Calculated properties

crystal, symmetry, case, functional, remark, result
(010)-oriented monoclinic CaP4 surface, #14, film thickness 5.2 Å, HISS, -, CBM depth below vacuum 4.44 eV
triclinic Cd7Se3Te4, #1, "As incorporated on the Te sublattice (site 2 of 4), 1 out of 8", HSE06, doubtful: it includes the strain energy of another functional's geometry, substitution energy 1.86 eV
(11-20)-oriented trigonal BaLaPd2P2 surface, #164, film thickness 6.3 Å, HSE06, -, D(E) averaged from about 0.2 eV below to about 0.2 eV above EF 0.460 states/eV per atom
rhombohedral SiBiTe3, #148, "sheet, 2 ML", rVV10, -, hole effective mass (harmonic mean over directions) 0.517 m_e
orthorhombic Sn3Ge2, #74, -, HSE06, -, mean atomic volume 30.1 Å^3/atom
hexagonal Ba4Rh2AuZn, #187, "neutral Zn vacancy, supercell of 32 atoms", HSE12s, -, D(E) averaged from about 0.4 eV below to about 0.4 eV above EF 0.619 states/eV per atom
TiV2Se6, -, "neutral V vacancy in a sheet, 27-atom cell", r2SCAN, -, "out-of-plane distance between the outermost atoms 3.128 Å; avg. 1NN radial relaxation around the defect (+ outward, − inward) 0.016 Å; max. displacement of host atoms 0.191 Å"
Co2PtNi2Al5, P4mm, "neutral Pt-on-Co antisite (site 2 of 2), 40-atom cell", r²SCAN+rVV10, doubtful, total magnetization of the cell 3.585 Bohr magnetons
rhombohedral HfZr3Se8, #166, "sheet, 1 layer thick", HSE06+D3, -, cleavage energy 0.22 J/m2
(110)-oriented orthorhombic MgZr3Pt2PdAl2 surface, #38, film thickness 3.5 Å, r²SCAN+SOC, doubtful: it includes the strain energy of another functional's geometry, surface energy 1.79 J/m2
ZrSnS3Se, P1, "In substituting for Sn (5-fold site), 1 in 4", HSE06, -, D(E) averaged from about 0.4 eV below to about 0.4 eV above EF 0.259 states/eV per atom
trigonal In6N5As, #156, "neutral In vacancy (site 6 of 6), supercell of 36 atoms", LDA, "doubtful: the moment doesn't fit the electron count, so bands are partly filled on this k-mesh", total magnetization of the cell 1.376 Bohr magnetons; largest local magnetic moment (spin contribution) 0.379 Bohr magnetons
orthorhombic Hf3TiMn3Ir, #47, -, SevenNet-0 (machine-learned potential), -, mean atomic volume 15.5 Å^3/atom
SnAs, -, "Al substituting for As in a sheet, 1 in 18", r2SCAN, -, substitution energy 1.55 eV
tetragonal Pt2CuIn, #139, "neutral antisite Cu on the Pt sublattice, supercell of 32 atoms", r2SCAN, -, D(E) averaged from about 0.4 eV below to about 0.4 eV above EF 0.268 states/eV per atom
orthorhombic CaThBr6, #51, -, r²SCAN+D3(BJ), -, K0 25 GPa